## double perovskite LiLa₂RuO₆, +2.4% biaxial strain in the (001) plane
TM results
absorption edge at α = 10 μm⁻¹: 2.009 eV
589 nm reflectivity: 31.09 %
refractive index at 589 nm: 3.340
k (589 nm): 0.742
refractive index at 193 nm: 2.277
k (193 nm): 1.299

## Ga₃Al₃N₄As₂ (P3m1)
GGA-PBEsol results
formation energy: -0.5 eV per atom